r2SCAN run on Zr3CoBi (P21/m), (001) surface, 13.9 Å film finished: vacuum work function = 3.29 eV
r²SCAN+rVV10 run on Y2Ni3Cu (P63/mmc), (10-10) surface, 13.2 Å film finished: vacuum work function = 3.16 eV
r2SCAN run on Ti2Co, (001) film, about 10 Å thick ({100} on the underlying cubic axes), with V for the outermost Ti finished: vacuum work function = 3.87 eV
HSE06 run on BaCaZnIn (110) surface (F-43m), slab thickness = 11.1 Å finished: vacuum work function = 2.82 eV